First-principles data

- Pb3SnS4 (C2/m), +1.5% biaxial strain in (001), no Poisson relaxation: r2SCAN+SOC energy relative to the unstrained cell 4.594 meV/atom, mean in-plane stress, positive in tension 1.851 GPa